DFT-r2SCAN run on rhombohedral Ba2SrZn9 (space group R-3m, #166) finished: density of states at the Fermi level = 0.46 per eV per atom
DFT-r2SCAN run on BaSr2LaRh (space group P4/mmm) finished: density of states at the Fermi level = 0.82 per eV per atom
DFT-r2SCAN run on monoclinic La8Mg2Ag (space group C2/m, #12) finished: density of states at the Fermi level = 1.14 per eV per atom
DFT-r2SCAN run on tetragonal ScRuRhSi2 (space group I-4m2, #119) finished: density of states at the Fermi level = 0.33 per eV per atom
DFT-r2SCAN run on monoclinic W2Ru3Os3 (space group Pm, #6) finished: density of states at the Fermi level = 0.88 per eV per atom
DFT-r2SCAN run on monoclinic HgCrIrO6 (space group C2, #5) finished: density of states at the Fermi level = 0.14 per eV per atom
DFT-r2SCAN run on orthorhombic Mn5Ga3 (space group Cmmm, #65) finished: density of states at the Fermi level = 0.58 per eV per atom
DFT-r2SCAN run on tetragonal NaPt2Ga2 (space group P4/mbm, #127) finished: density of states at the Fermi level = 0.25 per eV per atom
DFT-r2SCAN run on monoclinic Mo3Rh6Pt (space group P21/m, #11) finished: density of states at the Fermi level = 0.83 per eV per atom
DFT-r2SCAN run on hexagonal PrNi5Sn (space group P63/mmc, #194) finished: density of states at the Fermi level = 0.67 per eV per atom
DFT-r2SCAN run on tetragonal LaAu3Ga4 (space group P4/mmm, #123) finished: density of states at the Fermi level = 0.43 per eV per atom
r2SCAN+rVV10 run on La4SbTe2S (space group P2/m) finished: density of states at the Fermi level = 0.49 per eV per atom
r2SCAN+rVV10 run on orthorhombic Eu3AsSe2 (space group Immm, #71) finished: density of states at the Fermi level = 1.25 per eV per atom
DFT-r2SCAN run on tetragonal MgPt5P (space group P4/mmm, #123) finished: density of states at the Fermi level = 0.39 per eV per atom
DFT-r2SCAN run on Pt3Bi4 (space group C2/m) finished: density of states at the Fermi level = 0.46 per eV per atom
DFT-r2SCAN run on CaPd4Zn2Ga (space group R-3m) finished: density of states at the Fermi level = 0.44 per eV per atom
r2SCAN+rVV10 run on SnSbSe3 (space group P21/m) finished: density of states at the Fermi level = 0.47 per eV per atom
DFT-r2SCAN run on rhombohedral Ta2PtC (space group R-3m, #166) finished: density of states at the Fermi level = 0.61 per eV per atom
DFT-r2SCAN run on rhombohedral Sc3MgFe8 (space group R3m, #160) finished: density of states at the Fermi level = 0.53 per eV per atom
DFT-r2SCAN run on orthorhombic TiMoB3 (space group Cmcm, #63) finished: density of states at the Fermi level = 0.30 per eV per atom
DFT-r2SCAN run on Sr2Fe2Ge2C (space group C2/m) finished: density of states at the Fermi level = 0.50 per eV per atom
DFT-r2SCAN run on monoclinic NdCoC2 (space group Cc, #9) finished: density of states at the Fermi level = 0.16 per eV per atom
r2SCAN+rVV10 run on BaLa5Bi6 (space group C2/m) finished: density of states at the Fermi level = 0.44 per eV per atom
DFT-r2SCAN run on tetragonal Sc5Ir4Ga (space group P4/mmm, #123) finished: density of states at the Fermi level = 0.31 per eV per atom